Simulation summary

r²SCAN+rVV10 predicts that a 6-atom Ru cluster on α-cristobalite SiO2(101) with 2.4 OSiMe3 and 2.4 OH per nm² (lowest form found, unreacted with the surface) (remark: this method missed its lab check; may include a change of the surface itself; an atom lies within the surface; rests on an intact structure that is metastable against reacting with the surface) has an energy released per atom when isolated adatoms aggregate into the cluster (positive if exothermic) of 2.69 eV, an energy required to detach a single atom from the cluster onto the bare surface as an isolated adatom of 3.89 eV, a binding energy relative to separate adsorbed clusters of 4 and 2 atoms (positive if bound) of 4.97 eV and a binding energy relative to separate adsorbed clusters of 3 and 3 atoms (positive if bound) of 4.80 eV.
PBEsol gives a 6-atom palladium cluster supported on the bare (10-10) surface of wurtzite ZnO (lowest-lying isomer found, unreacted with the support) (remark: the same calculation in r2SCAN+rVV10 missed its lab check) an energy released per atom when isolated adatoms aggregate into the cluster (positive if exothermic) of 1.05 eV, an energy required to detach a single atom from the cluster onto the bare surface as an isolated adatom of 1.40 eV, a formation energy per metal atom (reference: bulk metal) of 1.32 eV, an E<sub>bind</sub> per atom, free-atom reference (positive = stable) of 3.12 eV, a binding energy relative to separate adsorbed clusters of 4 and 2 atoms (positive if bound) of 2.18 eV and a binding energy relative to separate adsorbed clusters of 3 and 3 atoms (positive if bound) of 2.07 eV.
rev-vdW-DF2 gives Ti_4 on clean Si(100)-p(2×2) with buckled dimers (lowest-lying isomer found, unreacted with the support) (remark: the same calculation in r2SCAN+rVV10 missed its lab check; may include a change of the surface itself; an atom lies within the surface; the intact adatom is only metastable; a much lower form may have been missed; the flat form isn't level) an energy released per atom when isolated adatoms aggregate into the cluster (positive if exothermic) of -0.02 eV.
PBEsol predicts that a 2-atom Zn nanocluster on W(110) with O occupying threefold hollows in a (2×1) superstructure at 50% of a monolayer (lowest-lying isomer found, unreacted with the support) (remark: the same calculation in r2SCAN+rVV10 missed its lab check) has an energy released per atom when isolated adatoms aggregate into the cluster (positive if exothermic) of 0.16 eV, an energy required to detach a single atom from the cluster onto the bare surface as an isolated adatom of 0.32 eV, a formation energy per metal atom (reference: bulk metal) of 0.34 eV and an E<sub>bind</sub> per atom, free-atom reference (positive = stable) of 1.24 eV.
HSE06+D3(BJ)//r²SCAN+rVV10 predicts that a 6-atom bismuth nucleus on the clean MgO(100) surface (lowest-lying isomer found, unreacted with the support) (remark: the same calculation in r2SCAN+rVV10 missed its lab check) has an energy released per atom when isolated adatoms aggregate into the cluster (positive if exothermic) of 1.70 eV, an E<sub>bind</sub> per atom, free-atom reference (positive = stable) of 2.39 eV and a binding energy relative to separate adsorbed clusters of 4 and 2 atoms (positive if bound) of 1.22 eV.
r²SCAN+rVV10 gives the clean W-terminated WC(0001) surface with an adsorbed Fe_6 cluster (lowest-lying isomer found, unreacted with the support) (remark: this method missed its lab check; a larger cell may hold a lower, longer shape) an energy released per atom when isolated adatoms aggregate into the cluster (positive if exothermic) of 0.24 eV, an energy required to detach a single atom from the cluster onto the bare surface as an isolated adatom of 0.41 eV, a formation energy per metal atom (reference: bulk metal) of 0.33 eV, an E<sub>bind</sub> per atom, free-atom reference (positive = stable) of 4.55 eV, a binding energy relative to separate adsorbed clusters of 4 and 2 atoms (positive if bound) of 0.61 eV and a binding energy relative to separate adsorbed clusters of 3 and 3 atoms (positive if bound) of 0.46 eV.
HSE06+D3(BJ)//r²SCAN+rVV10 predicts that a 6-atom Fe cluster on β-Si3N4(10-10) with 4.5 NH2 and 4.5 NH per nm² (lowest form found, unreacted with the surface) (remark: the same calculation in r2SCAN+rVV10 missed its lab check; may include a change of the surface itself; rests on an intact structure that is metastable against reacting with the surface; the program warned about an electronic state) has an energy released per atom when isolated adatoms aggregate into the cluster (positive if exothermic) of 1.08 eV.
rev-vdW-DF2 gives Ni_3 on clean Ge(100)-p(2×2) with buckled dimers (most stable isomer identified, with any surface reaction) (remark: the same calculation in r2SCAN+rVV10 missed its lab check; an atom lies within the surface; it reacts with the surface, and a lower structure may well be missing) an energy released per atom when isolated adatoms aggregate into the cluster (positive if exothermic) of -0.21 eV and a formation energy per metal atom (reference: bulk metal) of 0.22 eV.
rev-vdW-DF2 predicts that a 3-atom molybdenum nucleus on the clean InP(110) surface (most stable isomer identified, with any surface reaction) (remark: the same calculation in r2SCAN+rVV10 missed its lab check; an atom lies within the surface; the lowest form lies wholly beneath the top layer; another search's cluster is lower in this method; it reacts with the surface, and a lower structure may well be missing) has an energy released per atom when isolated adatoms aggregate into the cluster (positive if exothermic) of 0.72 eV.
r²SCAN+rVV10 predicts that cluster of 2 Sn atoms on freestanding single-layer MoS<sub>2</sub> with one S vacancy per 16 top-layer S sites (lowest-lying isomer found, unreacted with the support) (remark: this method missed its lab check; each separated part has a vacancy of its own; the flat form isn't level) has an energy released per atom when isolated adatoms aggregate into the cluster (positive if exothermic) of -0.33 eV and an energy required to detach a single atom from the cluster onto the bare surface as an isolated adatom of -0.67 eV.
PBEsol gives cluster of 4 Mg atoms on Ti(0001) (lowest-lying isomer found, unreacted with the support) (remark: the same calculation in r2SCAN+rVV10 missed its lab check; a larger cell may hold a lower, longer shape; the program warned about an electronic state; the slab's magnetism may be an artefact) an energy released per atom when isolated adatoms aggregate into the cluster (positive if exothermic) of 0.03 eV, an energy required to detach a single atom from the cluster onto the bare surface as an isolated adatom of 0.01 eV, a formation energy per metal atom (reference: bulk metal) of -0.45 eV, an E<sub>bind</sub> per atom, free-atom reference (positive = stable) of 2.17 eV and a binding energy relative to separate adsorbed clusters of 2 and 2 atoms (positive if bound) of 0.06 eV.
RPBE predicts that a 3-atom niobium nucleus on the clean RuO<sub>2</sub>(110) surface (most stable isomer identified, with any surface reaction) (remark: the same calculation in r2SCAN+rVV10 missed its lab check; it reacts with the surface, and a lower structure may well be missing; the slab's magnetism may be an artefact) has an energy released per atom when isolated adatoms aggregate into the cluster (positive if exothermic) of 0.04 eV, a formation energy per metal atom (reference: bulk metal) of -2.70 eV and an E<sub>bind</sub> per atom, free-atom reference (positive = stable) of 9.08 eV.
RPBE predicts that a Sn cluster with 4 atoms on θ-TaN(0001), the next N sites being fully occupied by NH (lowest-lying isomer found, unreacted with the support) (remark: the same calculation in r2SCAN+rVV10 missed its lab check; a lower flat form between the capping groups may have been missed; an idealized termination) has an energy released per atom when isolated adatoms aggregate into the cluster (positive if exothermic) of 0.29 eV, an energy required to detach a single atom from the cluster onto the bare surface as an isolated adatom of 2.10 eV, an E<sub>bind</sub> per atom, free-atom reference (positive = stable) of 2.11 eV and a binding energy relative to separate adsorbed clusters of 2 and 2 atoms (positive if bound) of 2.87 eV.
HSE06+D3(BJ)//r²SCAN+rVV10 gives a 2-atom niobium nucleus on the clean GaN(10-10) surface (lowest-lying isomer found, unreacted with the support) (remark: the same calculation in r2SCAN+rVV10 missed its lab check; the intact adatom is only metastable; rests on an intact structure that is metastable against reacting with the surface) an energy released per atom when isolated adatoms aggregate into the cluster (positive if exothermic) of 0.09 eV and an energy required to detach a single atom from the cluster onto the bare surface as an isolated adatom of 0.18 eV.